the Sr-In-Ga compound SrInGa (Pnma) was studied in DFT-PBEsol, where its formation enthalpy equals -0.50 eV atom⁻¹.
Within GFN1-xTB (tight binding), TaWMo2S8 (P3m1) (remark: doubtful: it relaxed to a cell whose proportions differ from the given one's by over 8%) is found to have a lowest Γ-point phonon frequency excluding acoustic modes (imaginary reported as negative) of 13.79 cm^-1.